[r²SCAN] In₂Ca₂O₅ in Pmm2: isotropic shear modulus μ (Hill approximation) = 33.91 GPa, Hill Young's modulus E_H = 91.04 GPa, energy difference ΔE with respect to the Ima2 phase = 72.81 meV per atom, Poisson's ratio (Hill) = 0.342, isotropic aggregate V_P = 5.527 km s⁻¹
[GGA-PBE] TiZrSi₂ in Pmn2₁: distance from zirconium to the furthest atom in its first coordination sphere = 2.949 Å
[PBE+U] CrWO₆, 2D sheet, keeping the WMoO₆ lattice (remark: doubtful): valence band maximum below the vacuum level = 8.90 eV
[PET-OMat-S (machine-learned potential)] Li5InP in P4/mmm: bulk modulus K = 25 GPa
[GGA-PBEsol] Sn₂SiGeO₈ in Pmmm, +2% isotropic strain within the (001) plane: E_strained − E_unstrained = 14.14 meV per atom, mean in-plane stress σ_∥ (positive = tensile) = 10.75 GPa
[GFN1-xTB (tight binding)] Ga₃NO₃ in P6₃/m, +1.2% isotropic strain within the (101̄0) plane: mean atomic volume = 14.2 Å³/atom
[AM05] rocksalt ZrN, +0.75% isotropic strain within the (001) plane (remark: without LO-TO splitting): ω_max(Γ) = 507 cm-1
[PBE+U] MoW₃Se₁₂ in P4: theoretical bandgap = 0.37 eV
[GGA-PBEsol] ZrGeSi₂O₈ in C2/m, external pressure of 2 GPa: hole effective mass (harmonic mean over directions) = 1.484 m_0
[GGA-PBEsol] PbCdMnFe in P4mm, external pressure of 6 GPa: DOS within ~0.2 eV of E_F = 0.868 states/eV per atom, average band velocity magnitude at E_F = 2.762 10⁵ m/s, near-E_F spin polarization = -55.30 %, highest spin moment of any atom = 3.334 μ_B
[PET-OMat-S (machine-learned potential)] Zn₂CdMgS₄ in P3m1, ordered P3m1 structure with 10% unlike-atom pairs: relative energy vs. the P3m1 ordering with 20% heteroatomic pairs = 1.304 meV per atom
[DFT-LDA] MoVSe₃Te in P3m1: mean atomic volume = 20.3 Å³/atom